DFT results

crystal; space group; functional; result
TlInSiS4; Pnma, no. 62; r²SCAN+rVV10; "calculated least direct gap 2.93 eV; calculated band gap with spin-orbit coupling 2.70 eV"
LiNpSn2Cl8; P-1; hybrid DFT (HSE06); calculated least direct gap 3.39 eV
Rb3La3USe8; R-3m, no. 166; r²SCAN+rVV10; "calculated least direct gap 1.00 eV; calculated band gap with spin-orbit coupling 0.81 eV"
Cs2Rb2BeSb2; R-3m, no. 166; r²SCAN+rVV10; "calculated least direct gap 1.36 eV; calculated band gap with spin-orbit coupling 1.21 eV"
C6H8N2O2; P21/c, no. 14; hybrid DFT (HSE06); "calculated least direct gap 3.20 eV; calculated band gap with spin-orbit coupling 3.08 eV"
KNpO4; P21/c, no. 14; hybrid DFT (HSE06); "calculated least direct gap 3.34 eV; calculated band gap with spin-orbit coupling 2.71 eV; calculated least direct gap with spin-orbit coupling 2.71 eV"
RbUNbO6; Imma, no. 74; hybrid DFT (HSE06); "calculated least direct gap 3.42 eV; calculated band gap with spin-orbit coupling 3.14 eV; calculated least direct gap with spin-orbit coupling 3.16 eV"
BaSi2O4(OH)2·2H2O; P21/c; hybrid DFT (HSE06); "calculated least direct gap 7.02 eV; calculated band gap with spin-orbit coupling 7.02 eV"
K2TlScF6; R-3, no. 148; hybrid DFT (HSE06); "calculated least direct gap 6.08 eV; calculated band gap with spin-orbit coupling 5.83 eV; calculated least direct gap with spin-orbit coupling 5.83 eV"
MnAl2I6Br2; C2/m, no. 12; hybrid DFT (HSE06); "calculated least direct gap 3.93 eV; calculated band gap with spin-orbit coupling 3.72 eV"
Mg2B24C; P-4n2, no. 118; DFT (r2SCAN); calculated least direct gap 2.83 eV
NaBiCdO4; Imma; DFT (r2SCAN); "calculated least direct gap 0.90 eV; calculated band gap with spin-orbit coupling 0.91 eV"